compound  symmetry  case  method  remark  result
K2HgCl4·H2O  Pbam  (010) surface, ending in KCl2 over K  r²SCAN  -  outward displacement of the outermost Cl atoms relative to the slab centre -0.03 angstrom; outward displacement of the outermost K atoms relative to the slab centre -0.26 angstrom
Ba2CaTe3  P-3m1  tellurium vacancy (V_Te), crystallographic site 2d, x/a = 1/3, y/b = 2/3, z/c = 0.86  r²SCAN+rVV10 with HSE06 band edges  further charges may be stable  zero-phonon energy for electron capture at a centre of charge +2 1.09 eV; reorganization energy for electron capture by the q = +2 defect 0.35 eV; average vibrational quantum for electron capture by a centre of charge +2 16 meV; lower-bound Huang-Rhys factor for capture of an electron by the defect with charge +2 21.7; classical activation energy for non-radiative electron capture by a centre of charge +2 0.40 eV; PL band maximum ħω_max for radiative capture of a CBM electron in charge state +2 0.74 eV
AsMgPSi  I212121  silicon antisite on the magnesium site (Si_Mg)  r²SCAN with HSE06 band edges  -  (2+/+) charge transition level above the VBM 1.11 eV; (2+/+) charge transition level below the CBM 0.78 eV; (+/0) charge transition level above the VBM 1.44 eV; (+/0) charge transition level below the CBM 0.46 eV
(100)-oriented CaLa2Se4 surface  I-42d  outermost layer a half layer of Se, subsurface 2 Ca, from the bulk band edges  r²SCAN+rVV10  -  ionization potential 4.94 eV
(001)-oriented AgInScSn surface  Pmmm  outermost layer ScSn, subsurface AgIn and, on the other side, outermost layer AgIn, subsurface ScSn  r²SCAN  -  average surface energy 0.82 J m⁻²; directionally averaged mean tensile surface stress f 1.9 N/m
(010)-oriented IrO4Ru surface  Cmmm  outermost layer O, subsurface RuIrO2  r²SCAN  -  half the trace of the surface stress tensor (tensile positive) 0.4 N/m
(100)-oriented Ca3MgSr4 surface  P4/mmm  outermost layer Ca2Mg (out of Ca3Mg), subsurface 4 Sr  r²SCAN  -  work function Φ 2.90 eV
HfO2  Pca21  scandium–titanium defect pair (Sc_Hf–Ti_Hf)  r²SCAN  the host may rearrange around Sc_Hf–Ti_Hf(+2); the host may rearrange around Sc_Hf(+1)  binding energy E_b (energy cost of separating the pair) for (Sc_Hf-Ti_Hf)²⁺ formed from Sc_Hf⁺ + Ti_Hf⁺ 0.01 eV
beta-Al12Mg17  -  dilute-limit Sc incorporation  r²SCAN  it replaces Mg  ΔH_sol at saturation 0.52 eV; ΔV -3.8 Å³ per solute atom
(010)-oriented Ga2S4Sr surface  Cccm  outermost layer a half layer of Sr, subsurface S  r²SCAN  -  outward displacement of the outermost Sr atoms relative to the slab centre -0.57 angstrom
cubic Y2O3  Ia-3  N on O's site next to a vacancy of Y  HSE06  -  (4+/2+) charge transition level above the VBM 0.86 eV; (4+/2+) charge transition level below the CBM 4.79 eV; (2+/+) charge transition level above the VBM 2.21 eV; (2+/+) charge transition level below the CBM 3.45 eV; (+/0) charge transition level above the VBM 2.44 eV; (+/0) charge transition level below the CBM 3.22 eV
(131)-oriented Ge2NiTm surface  Cmcm  outermost layer Ni, subsurface Ge  r²SCAN  -  work function Φ 4.18 eV
ZnSiN2  I-42d  (102) surface, ending in N over Zn2Si2N2  r²SCAN  -  outward displacement of the outermost N atoms relative to the slab centre 0.07 angstrom
Co21Ga2B6  Fm-3m  (100) surface, ending in half a plane of Ga over B  r²SCAN  -  half the trace of the surface stress tensor (tensile positive) 1.3 N/m
KBaPO4  Pnma  (100) surface, ending in Ba over O, from the bulk band edges  r²SCAN  -  EA -1.67 eV
(11-1)-oriented MnO4Ta surface  P2/c  outermost layer O, subsurface O, O and MnTa  r²SCAN+U  -  computed surface band gap 0.93 eV
low quartz (O2Si)  -  hafnium–vacancy defect pair (Hf_Si–V_Si)  HSE06  the host may rearrange around Hf_Si–v_Si(-1); Hf_Si–v_Si(-4) can rearrange into a lower defect; Hf_Si–v_Si(-4) has rearranged away from the named sites; Hf_Si–v_Si(-4) may not be converged; Hf_Si–v_Si can rearrange into a lower defect  (−/4−) charge transition level above the VBM 5.90 eV; (−/4−) charge transition level below the CBM 1.88 eV
Mg3N4SiSr  I41/a  magnesium antisite on the strontium site (Mg_Sr), under the most favorable growth conditions for the defect  r²SCAN with HSE06 band edges  -  defect formation energy with E_F halfway between the VBM and CBM 1.27 eV
(100)-oriented Al8CaMn4 surface  I4/mmm  outermost layer Al, subsurface Al and 4 Mn  r²SCAN  -  work function Φ 4.43 eV
Ca3In2Si3O12  Ia-3d  In vacancy, in the growth that favours it most  r²SCAN with HSE06 band edges  -  defect formation energy with E_F halfway between the VBM and CBM 3.93 eV
Ba3Ca2N6Si2  C2/c  nitrogen antisite on the silicon site (N_Si)  r²SCAN with HSE06 band edges  -  (+/−) charge transition level above the VBM 1.46 eV; (+/−) charge transition level below the CBM 1.18 eV; (−/2−) charge transition level above the VBM 2.54 eV; (−/2−) charge transition level below the CBM 0.09 eV
INTh  P4/nmm  nitrogen vacancy (V_N)  DD-RSH-CAM  further charges may be stable  (3+/2+) charge transition level above the VBM 1.38 eV; (3+/2+) charge transition level below the CBM 2.92 eV; (2+/+) charge transition level above the VBM 2.25 eV; (2+/+) charge transition level below the CBM 2.05 eV
CsCdAsSe3  P21/c  N on Se's site, site 4e at 0.34 0.65 0.63  r²SCAN+rVV10 with HSE06 band edges  -  (0/−) charge transition level above the VBM 1.44 eV; (0/−) charge transition level below the CBM 1.39 eV
CaAgScS3  P21/m  Li on Ca's site  r²SCAN with HSE06 band edges  -  (0/−) charge transition level above the VBM 0.02 eV; (0/−) charge transition level below the CBM 1.54 eV
(110)-oriented CdCl5Cs3 surface  I4/mcm  outermost layer a half layer of Cs2Cl2, subsurface CsCl2  r²SCAN+rVV10  -  energy of occupied surface states above the valence band maximum 0.25 eV; half the trace of the surface stress tensor (tensile positive) -0.1 N/m
(100)-oriented BCa2HN2 surface  Pnma  outermost layer Ca, subsurface H, from the bulk band edges  HSE06  -  ionization potential 3.98 eV
β-Ga2O3  C2/m  Mg on Ga's site next to Zn on Ga's site  HSE06  -  binding energy E_b (energy cost of separating the pair) for E_F = E_v + E_g/2 -0.43 eV; binding energy E_b (energy cost of separating the pair) for n-type limit, E_F = E_c -0.43 eV; binding energy E_b (energy cost of separating the pair) for neutral defects 0.39 eV
C7H6AgN5  P21/c  -  r²SCAN+rVV10  -  exfoliation energy without layer relaxation 58.1 meV Å⁻²; stacking period per layer in the parent crystal 9.18 angstrom; shortest interlayer contact distance d_min 2.04 angstrom
CdGaSSb  R3m  sulfur vacancy (V_S), under the most favorable growth conditions for the defect  r²SCAN+rVV10 with HSE06 band edges  -  defect formation energy with E_F halfway between the VBM and CBM 1.33 eV
(010)-oriented ClLaO4S surface  P21/c  outermost layer La, subsurface O  r²SCAN  -  specific surface energy 0.57 J m⁻²
delta-O3SiSr  -  oxygen self-interstitial (O_i)  r²SCAN with HSE06 band edges  -  (+/0) charge transition level above the VBM 0.80 eV; (+/0) charge transition level below the CBM 5.39 eV; (0/−) charge transition level above the VBM 2.71 eV; (0/−) charge transition level below the CBM 3.49 eV; (−/2−) charge transition level above the VBM 3.16 eV; (−/2−) charge transition level below the CBM 3.03 eV
(213)-oriented BaCe2FeS5 surface  I4/mcm  outermost layer S (out of BaFeS), subsurface BaFe (out of BaFeS) and Ce and, on the other side, outermost layer S (out of BaFeS), subsurface S, BaFe (out of BaFeS) and CeS  r²SCAN  -  average surface energy 0.64 J m⁻²; directionally averaged mean tensile surface stress f 0.6 N/m